According to rev-vdW-DF2, oxygen-assisted abstraction Ir(CH2CHCH2)(CO)3* + O* → Ir(CH2CHCH)(CO)3* + OH* on Ir(111) precovered with 7.4 O per nm² (A = 1.61 nm²) (remark: this method missed its lab check on clean surfaces' barriers; the barrier may be far too high, as the path may not begin at the reactant's lowest pose; the clean surface was searched harder than the layer; the clean surface's cell may differ in width; it binds differently on the clean surface) has a ΔΔE_TS (covered − clean, each vs. gas phase) of 2.36 eV.

At the rev-vdW-DF2 level, chd(ads) → cyclo[CH2CHCHCHCHCH](ads) + H(ads) on Cl-precovered Rh(111) (6.0 Cl per nm²) (1.01 nm² cell, chd: 1,3-cyclohexadiene) (remark: this method missed its lab check on clean surfaces' barriers; the layer rearranges into a higher form than its reference, and a lower one may exist; the clean surface's value is doubtful) shows a ΔΔE_TS (covered − clean, each vs. gas phase) of 1.14 eV.